Simulation summary

r2SCAN+SOC gives monoclinic Na3TeCl7 (Cm) a SOC-induced valence-band spin splitting of 6 meV, a spin-splitting energy ΔE (CB) of 26 meV and a SOC-induced spin-splitting parameter α (conduction band) of 0.24 eV Å.
r2SCAN+SOC gives triclinic C4H13NO6P2Zn (P-1) a SOC-induced valence-band spin splitting of 0.00 meV, a spin-splitting coefficient α_VB of 0.00 eV Å, a spin-splitting energy ΔE (CB) of 0.00 meV and a SOC-induced spin-splitting parameter α (conduction band) of 0.00 eV Å.
r2SCAN+SOC gives C28H18N4O8Zn2 (P-1) a SOC-induced valence-band spin splitting of 0.00 meV, a spin-splitting coefficient α_VB of 0.00 eV Å, a spin-splitting energy ΔE (CB) of 0.00 meV and a SOC-induced spin-splitting parameter α (conduction band) of 0.00 eV Å.
r2SCAN+SOC predicts that C11H12N4O8Zn2 (P-1) has a SOC-induced valence-band spin splitting of 0.00 meV, a spin-splitting coefficient α_VB of 0.00 eV Å, a spin-splitting energy ΔE (CB) of 0.00 meV and a SOC-induced spin-splitting parameter α (conduction band) of 0.00 eV Å.
r2SCAN+SOC predicts that orthorhombic Tl2BeF4 (Pnma) has a SOC-induced valence-band spin splitting of 0.00 meV, a spin-splitting coefficient α_VB of 0.00 eV Å, a spin-splitting energy ΔE (CB) of 0.00 meV and a SOC-induced spin-splitting parameter α (conduction band) of 0.00 eV Å.
r2SCAN+SOC predicts that tetragonal Li2HgSiO4 (I-42m) has a SOC-induced valence-band spin splitting of 43 meV and a spin-splitting energy ΔE (CB) of 0.00 meV.
r2SCAN+SOC gives RbIn3Br4 (Cmmm) a SOC-induced valence-band spin splitting of 0.00 meV, a spin-splitting coefficient α_VB of 0.00 eV Å, a spin-splitting energy ΔE (CB) of 0.00 meV and a SOC-induced spin-splitting parameter α (conduction band) of 0.00 eV Å.
r2SCAN+SOC predicts that monoclinic Pb3Cd2O8 (C2/m) has a SOC-induced valence-band spin splitting of 0.00 meV, a spin-splitting coefficient α_VB of 0.00 eV Å, a spin-splitting energy ΔE (CB) of 0.00 meV and a SOC-induced spin-splitting parameter α (conduction band) of 0.00 eV Å.